- Sr2Rh3Sn in R-3m, neutral Sn-on-Rh antisite, 24-atom cell: hybrid DFT (HSE06) electronic density of states near the Fermi level (within about 0.4 eV) 0.376 states/eV per atom
- monoclinic Cu5Pt in Cm, Co_Cu (site 5 of 5), 1-in-30 replacement: DFT (r2SCAN) lattice parameter along the a axis 9.445 angstrom, cell length b 2.697 angstrom, c-axis lattice parameter 6.027 angstrom, doped-site bond distance d_avg, averaged over the 12 nearest neighbours 2.608 angstrom, volume change per atom 0.086 %
- (010)-oriented monoclinic Cd4S3Te surface in Cm, thickness t = 6.4 Å: DFT (PBEsol) surface energy γ 0.33 J/m^2
- orthorhombic AlAu6Ag2 in Immm: DFT (r2SCAN) atomic volume 17.1 Å^3/atom